Simulation summary

Task: estimate the r2SCAN-D4//ωB97X-D3(BJ) result for the dissociative (e,2e) reaction of gas-phase TaHF$_3$ leading to neutral TaHF$_2$ and the F⁺ ion (remark: not checked against measurements; a ground state's spin is unsure).
Answer: thermochemical threshold energy at 0 K 23.63 eV

Task: estimate the r2SCAN+rVV10 result for the reaction C2H5* → H* + C2H4(g) (β-hydride elimination; the group's β H atom goes to the Si atom that bore the alkyl) at two neighbouring top atoms (Si-C2H5 and Si-H) on 4H-SiC(0001) that is otherwise covered with H (0.98 nm² cell).
Answer: Bader charge of the reacting Si atom at the transition state 2.78 e and Bader charge of the reacting H atom at the transition state -0.59 e

Q: What does DFT-PBEsol give for the band of the Ge-O stretch of OH bonded to Ge and Hf (one mode per cell) at the reacting site after the step O-H* + HfCl4 → O-HfCl3* + HCl on Ge(100)-(2×1) with 0.5 ML OH and 0.5 ML H (one of each on every dimer, OH all on one side of the row) (1.3 nm² cell) (remark: the product may have lower forms)?
A: The mean length of the stretching bonds is 1.915 Å.

Q: What does PBEsol on HSE06 geometries give for C on La's site in hexagonal La2O3 in P-3m1 (charge +3, spin 1, about C1 symmetry, nucleus: La with 7 O at 2.32 to 2.70 Å, 2.7 Å from the atom with the most spin) (remark: a lower, rearranged state exists; not fully relaxed)?
A: The net spin on the atom (in its Voronoi cell) is 0.010 electrons.